DFT results

Ba2Cu2AsSbF2 in P4mm by MGGAC → D(E) averaged from about 0.2 eV below to about 0.2 eV above E_F 0.336 states/eV per atom
AuMgP in No. 194, P = 12 GPa by r2SCAN meta-GGA → D(E) averaged from about 0.2 eV below to about 0.2 eV above E_F 0.088 states/eV per atom
CrCo2PdN in P4/mmm by HSE06 hybrid DFT → D(E) averaged from about 0.2 eV below to about 0.2 eV above E_F 0.274 states/eV per atom, spin polarization near E_F -12.99 %, highest spin magnetic moment among all atomic sites 2.836 μB
RhRu₄ in No. 87 by DFT-LDA → D(E) averaged from about 0.2 eV below to about 0.2 eV above E_F 0.999 states/eV per atom
Nb₄Ta₃ in No. 160 by r2SCAN meta-GGA → D(E) averaged from about 0.2 eV below to about 0.2 eV above E_F 1.353 states/eV per atom
Ir2PtNi in Pmm2 by MS-PBEl → D(E) averaged from about 0.2 eV below to about 0.2 eV above E_F 1.105 states/eV per atom, average Fermi velocity 3.316 10⁵ m/s
AlNi₂PtSc₄ in No. 166, -1.5% (0001) biaxial strain by HSE12s → D(E) averaged from about 0.2 eV below to about 0.2 eV above E_F 0.493 states/eV per atom, E(ε) − E(0) 4.740 meV/atom, ⟨σ_∥⟩ (tension positive) -2.941 GPa
Cu₄Co₂Al in No. 1 by GGA-PBEsol → D(E) averaged from about 0.2 eV below to about 0.2 eV above E_F 0.759 states/eV per atom, spin polarization near E_F -45.66 %, highest spin magnetic moment among all atomic sites 1.184 μB